HSE06 (relaxed in HSE06) run on V_O defect in amorphous In-Sn-Zn oxide, In/Sn/Zn = 1/1/1 (remark: a learned potential made the glass; probably too shallow; leaves out levels buried in the valence band; some of its traps are shallow in r2SCAN, and may ionise in a larger cell) finished: σ(occupied KS defect level) over sites, q = 0 = 0.26 eV